DFT results

The band of the skeletal bend at CH bonded to two C and Ir (mixed with the skeletal bend at Ir bonded to four C and O; the 3rd highest in wavenumber of 4 such; one mode per cell) at the reacting site after the step O-H* + Ir(MeCp)(chd) → O-Ir(chd)* + MeCpH (chd = 1,3-cyclohexadiene) on SiO2(101) (α-cristobalite, 4.9 single silanols/nm²) (1.6 nm² surface cell) was studied in r2SCAN+rVV10 (remark: such values missed their lab check in r2SCAN+rVV10; the product may have lower forms), where its ω_harm equals 518 cm-1 and its ν̃_harm with H replaced by ²H equals 470 cm-1.